First-principles data

Q: What does r²SCAN with HSE06 band edges give for Ptᵢ in monoclinic B₄C (Cm) (with the pure elements as reservoirs) (remark: a lower state may be missing; not checked against measurements)?
A: The formation energy with the Fermi level at midgap is 6.79 eV and the most stable charge state with the Fermi level at midgap is 0.00 e.

Q: What does r²SCAN with HSE06 band edges give for Taᵢ in cubic magnesium zinc selenide MgZn₇Se₈ (F-43m) (an ordered alloy, with the pure elements as reservoirs) (remark: a lower state may be missing; not checked against measurements)?
A: The formation energy with the Fermi level at midgap is 3.45 eV and the most stable charge state with the Fermi level at midgap is 2 e.

Task: estimate the HSE06 result for Moᵢ in rhombohedral LaAlO₃ (R-3c) (with the pure elements as reservoirs) (remark: a lower state may be missing; a hybrid suits this metal reservoir poorly; not checked against measurements).
Answer: formation energy with the Fermi level at midgap 8.34 eV, most stable charge state with the Fermi level at midgap 2 e, formation energy at the VBM for charge state +2 2.86 eV, formation energy at the VBM for charge state +1 5.96 eV, formation energy at the VBM for charge state 0 9.74 eV and formation energy at the VBM for charge state -1 14.45 eV

Q: What does r²SCAN with HSE06 band edges give for Er on Be's site in wurtzite BeO (P63mc) (with the pure elements as reservoirs) (remark: the guest's 4f shell is frozen; not checked against measurements)?
A: The formation energy with the Fermi level at midgap is 3.63 eV and the most stable charge state with the Fermi level at midgap is 1 e.

Task: estimate the r²SCAN with HSE06 band edges result for interstitial Al in cubic La2O3 (Ia-3) (with the pure elements as reservoirs) (remark: a lower state may be missing; not checked against measurements).
Answer: formation energy with the Fermi level at midgap -2.33 eV and most stable charge state with the Fermi level at midgap 3 e

Q: What does r²SCAN+rVV10 with HSE06 band edges give for Rh_{Sb} in monoclinic BiSbTe₃ (P2/m) (an ordered alloy, with the pure elements as reservoirs) (remark: an unsure finite-size correction; not checked against measurements)?
A: The formation energy with the Fermi level at midgap is -0.03 eV and the most stable charge state with the Fermi level at midgap is 0.00 e.

Q: What does rev-vdW-DF2 with HSE06 band edges give for Wᵢ in cubic magnesium cadmium telluride Mg₃CdTe₄ (P-43m) (an ordered alloy, with the pure elements as reservoirs) (remark: a lower state may be missing; not checked against measurements)?
A: The formation energy with the Fermi level at midgap is 5.60 eV and the most stable charge state with the Fermi level at midgap is 1 e.

Task: estimate the HSE06 result for Ce on Al's site in GaAl3P4 (P-43m) (an ordered alloy, with the pure elements as reservoirs) (remark: a hybrid suits this metal reservoir poorly; not checked against measurements).
Answer: formation energy with the Fermi level at midgap 0.01 eV, most stable charge state with the Fermi level at midgap 0.00 e, formation energy at the VBM for charge state +1 -0.04 eV and formation energy at the VBM for charge state 0 0.01 eV

Task: estimate the r²SCAN+rVV10 with HSE06 band edges result for Zn_{Bi} in tellurobismuthite (Bi₂Te₃) (with the pure elements as reservoirs) (remark: not checked against measurements).
Answer: formation energy with the Fermi level at midgap 0.17 eV and most stable charge state with the Fermi level at midgap -1 e

Task: estimate the r²SCAN with HSE06 band edges result for Rh_{In} in wurtzite InN (with the pure elements as reservoirs) (remark: an unsure finite-size correction; not checked against measurements).
Answer: formation energy with the Fermi level at midgap 1.65 eV and most stable charge state with the Fermi level at midgap 2 e

Q: What does HSE06 give for Cr_{Al} in YAG (Y₃Al₅O₁₂) (on the 16a site with 6 O neighbours at a mean 1.92 Å, with the pure elements as reservoirs) (remark: a hybrid suits this metal reservoir poorly; not checked against measurements)?
A: The formation energy with the Fermi level at midgap is 1.90 eV, the most stable charge state with the Fermi level at midgap is 0.00 e, the formation energy at the VBM for charge state +2 is 0.10 eV, the formation energy at the VBM for charge state +1 is 0.29 eV, the formation energy at the VBM for charge state 0 is 1.90 eV and the formation energy at the VBM for charge state -1 is 7.66 eV.

Q: What does rev-vdW-DF2 with HSE06 band edges give for interstitial Pt in α-GeTe (R3m) (with the pure elements as reservoirs) (remark: a lower state may be missing; not checked against measurements)?
A: The formation energy with the Fermi level at midgap is 0.83 eV.

Q: What does HSE06 give for S_{O} in zircon (ZrSiO₄) (with the pure elements as reservoirs) (remark: not checked against measurements)?
A: The formation energy with the Fermi level at midgap is 5.34 eV, the most stable charge state with the Fermi level at midgap is 0.00 e, the formation energy at the VBM for charge state +4 is -1.14 eV, the formation energy at the VBM for charge state +2 is 1.78 eV and the formation energy at the VBM for charge state 0 is 5.34 eV.

Task: estimate the HSE06 result for I_{As} in tetragonal Al₂SbAs (P-4m2) (an ordered alloy, with the pure elements as reservoirs) (remark: not checked against measurements).
Answer: formation energy with the Fermi level at midgap 1.69 eV, most stable charge state with the Fermi level at midgap 2 e and formation energy at the VBM for charge state +2 0.35 eV

Q: What does HSE06 give for Pd on Al's site in In3AlAs4 (P-43m) (an ordered alloy, with the pure elements as reservoirs) (remark: a hybrid suits this metal reservoir poorly; not checked against measurements)?
A: The formation energy with the Fermi level at midgap is 2.40 eV, the most stable charge state with the Fermi level at midgap is 0.00 e, the formation energy at the VBM for charge state +1 is 2.17 eV, the formation energy at the VBM for charge state 0 is 2.40 eV and the formation energy at the VBM for charge state -1 is 3.01 eV.

Task: estimate the rev-vdW-DF2 with HSE06 band edges result for Re_{In} in monoclinic indium aluminum nitride InAl₇N₈ (Cm) (an ordered alloy, with the pure elements as reservoirs) (remark: not checked against measurements).
Answer: formation energy with the Fermi level at midgap 2.34 eV and most stable charge state with the Fermi level at midgap 2 e

Q: What does r²SCAN with HSE06 band edges give for Sb_{Al} in MgAl₂O₄ spinel (Fd-3m) (with the pure elements as reservoirs) (remark: an unsure finite-size correction; not checked against measurements)?
A: The formation energy with the Fermi level at midgap is 7.10 eV and the most stable charge state with the Fermi level at midgap is 2 e.

Task: estimate the HSE06 result for O_{S} in stibnite Sb₂S₃ (Pnma) (on the 4c site with 3 Sb neighbours at a mean 2.63 Å, with the pure elements as reservoirs) (remark: a lower state may be missing; not checked against measurements).
Answer: formation energy with the Fermi level at midgap -1.20 eV, most stable charge state with the Fermi level at midgap 0.00 e and formation energy at the VBM for charge state 0 -1.20 eV

Q: What does rev-vdW-DF2 with HSE06 band edges give for Mnᵢ in tetragonal gallium aluminum antimonide GaAlSb₂ (P-4m2) (an ordered alloy, with the pure elements as reservoirs) (remark: a lower state may be missing; not checked against measurements)?
A: The formation energy with the Fermi level at midgap is 1.88 eV and the most stable charge state with the Fermi level at midgap is 1 e.

Task: estimate the rev-vdW-DF2 with HSE06 band edges result for Ba_{Al} in luzonite Ga₃AlAs₄ (P-43m) (an ordered alloy, with the pure elements as reservoirs) (remark: not converged with the cell's size; not checked against measurements).
Answer: formation energy with the Fermi level at midgap 1.92 eV and most stable charge state with the Fermi level at midgap -1 e

Q: What does rev-vdW-DF2 with HSE06 band edges give for Cr on Mg's site in MgZn3Se4 (P-43m) (an ordered alloy, with the pure elements as reservoirs) (remark: not checked against measurements)?
A: The formation energy with the Fermi level at midgap is 2.72 eV and the most stable charge state with the Fermi level at midgap is 0.00 e.

Q: What does r²SCAN with HSE06 band edges give for Gd_{Te} in paratellurite (TeO₂) (with the pure elements as reservoirs) (remark: not converged with the cell's size; the guest's 4f shell is frozen; not checked against measurements)?
A: The formation energy with the Fermi level at midgap is -6.90 eV and the most stable charge state with the Fermi level at midgap is -1 e.

Task: estimate the rev-vdW-DF2 with HSE06 band edges result for Pb on Ta's site in ferroelectric LiTaO3 (R3c) (with the pure elements as reservoirs) (remark: not checked against measurements).
Answer: formation energy with the Fermi level at midgap 8.18 eV and most stable charge state with the Fermi level at midgap -1 e

Q: What does rev-vdW-DF2 with HSE06 band edges give for O_{S} in cubic Zn₄SeS₃ (P-43m) (an ordered alloy, with the pure elements as reservoirs) (remark: not checked against measurements)?
A: The formation energy with the Fermi level at midgap is -0.79 eV and the most stable charge state with the Fermi level at midgap is 0.00 e.